DFT (PBEsol) run on Cu2HgGeS3Se (Cm, No. 8) finished: bulk modulus = 76 GPa
PET-OMat-S (machine-learned potential) run on CrPt4AuP (P4/mmm, No. 123), constrained to the CrPt4CoP lattice finished: bulk modulus = 327 GPa
MACE-MPA-0 (machine-learned potential) run on Sc5AsS4 (Immm) finished: bulk modulus = 99 GPa
hybrid DFT (HSE06) run on TiZnGa2 (P4/mmm) finished: bulk modulus = 114 GPa